Simulation summary

r2SCAN+rVV10 run on TlLaSe2 in Fd-3m finished: density = 6.60 g/cm^3, energy above the convex hull of competing phases = 10 meV atom⁻¹, cohesive energy = 4.63 eV/atom
r2SCAN meta-GGA run on RaMg(CO3)2 in R-3m finished: density = 4.89 g/cm^3, energy above the convex hull of competing phases = -7 meV atom⁻¹, cohesive energy = 5.85 eV/atom
r2SCAN+rVV10 run on rubidium germanium chloride in R3m, #160 finished: density = 2.98 g/cm^3, energy above the convex hull of competing phases = 36 meV atom⁻¹, cohesive energy = 3.29 eV/atom
r2SCAN+rVV10 run on Rb2SiP2 in Ibam, #72 finished: density = 2.97 g/cm^3, energy above the convex hull of competing phases = -106 meV atom⁻¹, cohesive energy = 3.32 eV/atom
r2SCAN meta-GGA run on Hf2Mo3Ge in P6_3/mmc, #194 finished: density = 11.34 g/cm^3, energy above the convex hull of competing phases = 78 meV atom⁻¹, cohesive energy = 5.88 eV/atom, DOS at the Fermi level = 0.71 per eV per atom
r2SCAN+rVV10 run on trisodium phosphate in Pmn2_1, #31 finished: density = 2.54 g/cm^3, energy above the convex hull of competing phases = 22 meV atom⁻¹, cohesive energy = 4.68 eV/atom [lab value: Na3PO4 (P-421c): cohesive energy = 3550.7 kJ/mol (enthalpy of atomisation at 298.15 K)]
DFT (PBE) run on Li2SrTl in Fm-3m, #225 finished: density = 5.06 g/cm^3, energy above the convex hull of competing phases = 41 meV atom⁻¹, cohesive energy = 1.91 eV/atom, DOS at the Fermi level = 0.85 per eV per atom
r2SCAN meta-GGA run on YPd3Be2 in P6/mmm, #191 finished: density = 7.90 g/cm^3, energy above the convex hull of competing phases = 9 meV atom⁻¹, DOS at the Fermi level = 0.39 per eV per atom
r2SCAN meta-GGA run on RbNb(PO4)2 in R-3, #148 finished: density = 3.28 g/cm^3, energy above the convex hull of competing phases = 6 meV atom⁻¹, cohesive energy = 5.66 eV/atom
r2SCAN+rVV10 run on CsSnBr3 in P4/mbm finished: density = 4.29 g/cm^3, cohesive energy = 3.09 eV/atom
r2SCAN+rVV10 run on RuAl2 in I4/mmm, #139 finished: density = 6.29 g/cm^3, cohesive energy = 5.46 eV/atom, DOS at the Fermi level = 0.034 per eV per atom [lab value: RuAl2 (Fddd): density = 6.206 g/cm³ (X-ray)]
r2SCAN+rVV10 run on AlB2-type yttrium disilicide finished: density = 4.24 g/cm^3, energy above the convex hull of competing phases = 91 meV atom⁻¹, cohesive energy = 5.24 eV/atom, DOS at the Fermi level = 0.61 per eV per atom [lab value: density = 4.265 g/cm³ (hexagonal, X-ray)]
r2SCAN+rVV10 run on Li2HgO2 in I4/mmm, #139 finished: density = 7.22 g/cm^3, energy above the convex hull of competing phases = 100 meV atom⁻¹, cohesive energy = 3.32 eV/atom
r2SCAN meta-GGA run on Li2B2S5 in Cmcm, #63 finished: density = 1.82 g/cm^3, energy above the convex hull of competing phases = 7 meV atom⁻¹, cohesive energy = 4.19 eV/atom
r2SCAN meta-GGA run on RbSbS2 in P-1, #2 finished: density = 3.69 g/cm^3, energy above the convex hull of competing phases = -31 meV atom⁻¹, cohesive energy = 3.16 eV/atom
r2SCAN meta-GGA run on beryllium hydride in I-42d, #122 finished: density = 0.76 g/cm^3, energy above the convex hull of competing phases = -85 meV atom⁻¹, cohesive energy = 2.91 eV/atom [lab value: BeH2 (amorphous): density = 0.65 g/cm³ (298 K)]